Simulation summary

[r2SCAN+rVV10] diamond(111), with one H on each top C atom, reaction C-H* + Hf(NMe2)4 → C-Hf(NMe2)3* + HNMe2 (ligand exchange on a hydrogen-ended surface), in-plane supercell area 0.88 nm²: d(Hf-C) of the new bond, product = 2.42 angstrom